## a-In–Ga–Zn–O with cation ratio In:Ga:Zn = 3:1:2, Ga atom (bonded to 4 O; 3.56 Å from the defect) at an O vacancy holding one H (charge -1; as H on metal; the missing O was bonded to 2 In and 1 Ga; nearest metals In at 2.0 Å, In at 2.3 Å, Ga at 2.4 Å, Ga at 3.0 Å and Zn at 3.5 Å)
HSE06 on r2SCAN geometries results
remark: such values missed their lab check; a learned potential made the glass; metals trap two of the electrons, and in HSE06 such forms are almost never as stable as charge +1
⁷¹Ga quadrupolar coupling constant C_Q: 23.1 MHz

## aluminium [Fm-3m], pair of substitutional ruthenium (replacing aluminum) and interstitial hydrogen atoms, supercell size: 108 sites
r²SCAN results
d(Ru–H) in the lowest-energy structure found: 3.33 angstrom

## RuAl(110) with 4.0 Cl per nm² on its terrace, etch step *AlCl2 + *Cl → AlCl3(g) (the Al is an adatom, and takes Cl from the terrace), 1.00 nm² cell
rev-vdW-DF2//r2SCAN+rVV10 results
remark: not checked against measurements; its electronic state is in doubt; r2SCAN+rVV10's magnetism here may be an artefact
activation energy: 0.27 eV
reverse activation barrier relative to the adsorbed products: 0.10 eV
overall barrier height with desorption, max(E$_{j}$ − E$_{i}$) for state j after state i: 2.28 eV

## the gas-phase ligand exchange Hf(CH3O)4 + Si2H6 → HfH(CH3O)3 + CH3OSiH2SiH3
ωB97X-D3(BJ) results
molar reaction entropy Δ$_{r}$S at T = 298 K and p = 1 bar: 19.0 J/(mol K)
ΣZPE(products) − ΣZPE(reactants): 1.4 kJ mol⁻¹

## amorphous In-Ga-O with In:Ga = 1:1, 108 O atoms, pristine, quenched model 2
LAK on r2SCAN geometries results
remark: such values missed their lab check; a learned potential made the glass
all-site mean magnitude of C_Q (e²qQ/h) for ¹⁷O: 3.77 MHz
site-averaged magnitude of the ¹⁷O NMR quadrupolar coupling C_Q (64 sites with 3 metal atoms in the first coordination shell): 4.63 MHz
site-averaged magnitude of the ¹⁷O NMR quadrupolar coupling C_Q (44 sites with 4 metal atoms in the first coordination shell): 2.52 MHz

## [Cu(CH$_{3}$O$_{3}$S)(H$_{2}$O)$_{3}$](aq), roughly tetrahedral, singlet, ligand bound by 1 sulfuryl O; ligand, in any protonation state: methanesulfonate
B3LYP-D4/C-PCM with no outer waters results
O-H bond distance (most positive H): 0.971 angstrom
zero-point energy: 327.7 kJ mol⁻¹
number of atoms coordinated to Cu: 4

## lone copper adatom on bare cubic-phase TaN(100) with a distorted structure
rev-vdW-DF2 results
remark: the same calculation in r2SCAN+rVV10 missed its lab check on barriers; the saddle is unconfirmed; a soft, vacancy-free slab, unlike the real crystal
E$_{d}$ (hopping, easiest direction): 0.086 eV

## amorphous In-Ga-Zn oxide (In:Ga:Zn = 4:1:1), O atom (bonded to 3 In and 1 Ga at 1.93 to 2.61 Å), defect-free, quenched sample 3
HSE06 on r2SCAN geometries results
remark: such values missed their lab check; a learned potential made the glass
electric quadrupole coupling constant C_Q of the O-17 nucleus: 5.08 MHz

## a-InGaZnO$_{4}$ at a low density of 5.53 g/cm³, In atom (neighbours O at 2.09, 2.10, 2.17, 2.21, 2.32 and 2.40 Å; nearest metal Zn at 3.06 Å; 7.09 Å from the defect) at an O vacancy holding one H (charge 0; as H on metal; the missing O was bonded to 1 In, 2 Ga and 1 Zn; nearest metals Ga at 1.8 Å, In at 2.5 Å, Ga at 2.6 Å, Zn at 2.6 Å and Zn at 3.3 Å)
r²SCAN results
remark: a learned potential made the glass; it may ionize in a larger cell; this form is never the stable one in HSE06
spin-up minus spin-down s-electron count in the atomic PAW sphere: 0.002 electrons
spin-up minus spin-down p occupancy of the atom's PAW sphere: 0.000 electrons
d contribution to the atomic spin moment inside the PAW sphere: 0.000 electrons

## bare W(110), reaction CHO2* → H* + CO2 at a full inhibitor layer of HCOOH (bound by HCOOH → CHO2* + ½ H2; 7.4 per nm²), 1.48 nm² cell
transition-state theory on rev-vdW-DF2//r2SCAN+rVV10 results
remark: r2SCAN+rVV10 missed its lab check on layers' densities and losses; a higher saddle may lie on the way
Arrhenius activation energy E$_{a}$,f of the forward step, T = 250 °C: 1.39 eV
log10 k$_{fwd}$ (k$_{fwd}$ in s⁻¹) at 250 °C: 0.4
log10(k$_{rev}$/s⁻¹) at 250 °C: 3.8

## gas-phase ion-pair formation e⁻ + MgH(OMe) → Mg(OMe)⁺ + H⁻ + e⁻
ωB97M-V//ωB97X-D3(BJ) results
remark: not checked against measurements
thermodynamic energy threshold E$_{thr}$ at 0 K: 9.60 eV

## KRh2As2 [I4/mmm], r2SCAN structure
r2SCAN with spin–orbit coupling + Boltzmann transport with a constant mean free path results
remark: the same calculation in r2SCAN missed its lab check; so anisotropic that a polycrystal's value can lie far from the mean
weak-field ordinary Hall coefficient at 295 K with the magnetic field along the a axis: -6.81 ×10⁻¹⁰ m³/C
weak-field ordinary Hall constant at 295 K for a c-axis field (positive if hole-like): -8.08 ×10⁻¹⁰ m³/C
directionally averaged low-field Hall coefficient R$_{0}$ at T = 295 K: -7.23 ×10⁻¹⁰ m³/C

## Ce-substituted Pca2₁ ZrO$_{2}$, 12.5% of cation sites, (111) layer strained biaxially by 0%, random alloy modelled by a single Zr$_{28}$Ce$_{4}$O$_{64}$ SQS, no domain walls, long axis as 1 and polarization direction as 3, fluorite taken as the nonpolar reference
r2SCAN+rVV10 results
remark: not checked against measurements
piezoelectric modulus d$_{33}$,f of a laterally clamped film along the surface normal: -2.63 pm/V

## otherwise H-covered Si(001)-2×1, reaction SiHCl3(g) → SiHCl2* + Cl* (dissociative adsorption; SiHCl2 goes to the P atom and Cl to the Si atom) at the two atoms of one dimer (bare Si and bare P), 2.36 nm² cell
HSE06-D3(BJ)//r2SCAN+rVV10 results
remark: not checked against measurements
binding energy before reaction (negative if bound): -0.54 eV

## CH$_{3}$C(O)CHCC surface species on a CoSi$_{2}$(111) slab with silicon termination
rev-vdW-DF2 results
remark: the surface itself rearranges
shortest interfacial C–Si bond, adsorbate C to surface Si: 1.84 angstrom
shortest interfacial C–Co bond, adsorbate C to surface Co: 1.98 angstrom
shortest interfacial O–Si bond, adsorbate O to surface Si: 1.70 angstrom
max. C-C bond length (adsorbate): 1.49 angstrom
C-O bond length of the adsorbed species: 1.36 angstrom

## free-standing monolayer 1H-MoS$_{2}$ with a 21.8°, Mo-Mo-bonded 5-7 tilt boundary and one adsorbed In atom
r2SCAN+rVV10 results
remark: not checked against measurements
through-plane migration barrier across the sheet from the landing site: 3.07 eV

## the reaction Rh(acac)(CO)2(g) + 1/2 H2(g) → Rh(s) + CH3CCH(g) + CH2CO(g) + 2 CO(g) + H2O(g), acac: acetylacetonate
ωB97M-V with measured sublimation enthalpies results
remark: this method missed its lab check
enthalpy of reaction at 298 K: 2.94 eV

## C2H2 adsorbed on N/Ti-terminated TiN(100)
rev-vdW-DF2 results
change in zero-point energy upon adsorption: 0.09 eV
net Bader charge of the adsorbate: -0.29 e
adsorption-induced work function shift Δφ for a surface area of 1.07 nm² per adsorbate: 0.17 eV
maximum harmonic vibrational wavenumber of the adsorbate: 3053 cm-1

## bond scission of adsorbed Al(CH$_{3}$)$_{3}$I that gives Al(CH$_{3}$)$_{3}$* and I* on copper (111)
harmonic transition-state theory on rev-vdW-DF2 results
remark: this method missed its lab check on barriers; only an estimate, as no saddle converged
log10(k$_{rev}$/s⁻¹) at 300 °C, per site at unit coverages: 9.7

## amorphous indium gallium oxide (3:1 In:Ga) with one O replaced by F, relative to half a molecule each of F$_{2}$ and O$_{2}$, electron chemical potential at the CBM, O site with original nearest neighbours Ga at 1.84, 1.98 Å and In at 2.24, 2.43 Å
HISS results
remark: a learned potential made the glass; not checked against measurements; one site in one model
E^f (q = +1): -0.66 eV
E^f (q = -1): 1.54 eV

## gaseous LuO⁺, singlet, cation of: lutetium monoxide
ωB97X-D3(BJ) results
Lu partial atomic charge (Hirshfeld): 1.51 e
O partial atomic charge (Hirshfeld): -0.51 e

## removal of one oxygen atom from an isolated NiOCl molecule to leave NiCl
ωB97M-V//ωB97X-D3(BJ) results
remark: not checked against measurements; unsure, as CCSD(T) disagrees; an electronic state is unsure
bond cleavage energy at 0 K: 3.23 eV

## dissociation of adsorbed CHNH into CNH* and H* on Si-terminated t-MoSi$_{2}$(112) (tetragonal)
rev-vdW-DF2 results
breaking C-H bond distance at the TS: 1.69 angstrom
TS imaginary mode frequency with a frozen slab (absolute value): 774 cm-1
q$_{Bader}$(ads) at the TS: -1.79 e
ZPE correction to the forward barrier: -0.14 eV

## O on Cl's site in free-standing monolayer ZrNCl (β)
r2SCAN+rVV10 results
remark: a carrier spreads over the cell; not checked against measurements
formation energy when neutral (from O2 gas and Cl2 gas): 0.93 eV

## elemental ruthenium [P6$_{3}$/mmc], free-standing (10-10) nanofilm (thickness 2.35 nm), 20 atomic planes, both surfaces ending in Ru 0.78 Å above the adjacent plane as cut
RPBE on rescaled r2SCAN geometries results
remark: not checked against measurements
per-atom excess energy E$_{exc}$ vs. bulk (0 K): 0.201 eV/atom
(E − E$_{bulk}$)/A at 0 K (A the nominal surface area): 2.73 J m⁻²

## isolated slab with 6 metal-atom layers built from bulk antipolar Pbca HfO$_{2}$ in the (100) orientation, HF adsorbed on both surfaces at 1 per 26 Å² each, indexed to lattice parameters 10.0, 5.2 and 5.0 Å
r2SCAN+rVV10 results
remark: not checked against measurements
interlayer spacing between cation layers 1 and 2 (numbered from the surface, averaged over both faces): 2.295 angstrom
interlayer spacing between cation layers 2 and 3 (numbered from the surface, averaged over both faces): 2.690 angstrom
interlayer spacing between cation layers 3 and 4 (numbered from the surface, averaged over both faces): 2.298 angstrom

## PH* + * → H* + P* on Mo(110), with * a surface site
optB88-vdW//rev-vdW-DF2 results
remark: not checked against measurements
reaction energy with each species adsorbed separately: -0.75 eV

## gas-phase reaction Ir(EtCp)(chd) → Ir(EtCp) + chd, chd: 1,3-cyclohexadiene
ωB97M-V//PBE0-D3(BJ) results
remark: not checked against measurements
enthalpy of reaction at 298 K: 454.4 kJ mol⁻¹

## decomposition of chemisorbed or physisorbed Hf(NH$_{2}$)I to surface-bound Hf(NH)I and H on Hf/N-terminated HfN(100)
harmonic transition-state theory on rev-vdW-DF2 results
remark: this method missed its lab check on barriers; the program warned about an electronic state; the barrier may be too low, as DFT didn't follow the whole path
decadic logarithm of the forward rate coefficient in s⁻¹ at 200 °C: 6.2
decadic logarithm of the forward rate coefficient in s⁻¹ at 300 °C: 7.3
decadic logarithm of the forward rate coefficient in s⁻¹ at 400 °C: 8.2
log10(k$_{rev}$/s⁻¹) at 300 °C, per site at unit coverages: 3.0

## I4/mmm Pt2Si(112) with a flat, clean surface, minimal surface repeat unit
r2SCAN + Boltzmann transport results
remark: this method missed its lab check on pure metals
non-specularity 1 − p of electron scattering (0 if specular): 0.762
surface-scattering contribution to the resistivity–thickness product per surface, thick-film limit, averaged over current directions: 22.87 μΩ cm nm
dρ/d(1/t) per surface in the thick-film limit, J ∥ [11-1]: 19.78 μΩ cm nm
dρ/d(1/t) per surface in the thick-film limit, J ∥ [1-10]: 25.94 μΩ cm nm
1 - p, unrelaxed (0 for a specular surface): 0.780
dρ/d(1/t) per surface in the thick-film limit for specularity parameter p = 0: 29.99 μΩ cm nm

## electron-induced heterolytic cleavage CClBrI → CBrI⁺ + Cl⁻ in the gas phase
PBE0-D3(BJ)//ωB97X-D3(BJ) results
remark: not checked against measurements
thermodynamic energy threshold E$_{thr}$ at 0 K: 8.01 eV

## aqueous Ti–N bond cleavage by HF and H$_{3}$O⁺ in the TiF$_{3}$-NH$_{2}$ cluster model of an oxidized titanium nitride surface, pathway with the new ligand coordinating to the metal first, 3 additional explicit waters, preformed etchant complex at 1 mol/L
ωB97M-V/C-PCM//B3LYP-D4 results
remark: this method missed its lab check; the metal has fewer neighbors than in many solids, so may react far more easily than its film; the metal may hold too few waters; ωB97M-V's barriers on metals are below measured ones
Gibbs free energy barrier at 25 °C (largest rise from the reactants or any preceding minimum): 73.0 kJ mol⁻¹
log₁₀(k$_{TST}$/s⁻¹) per bond (25 °C, [preassociated etchant] = 1 M): 0.0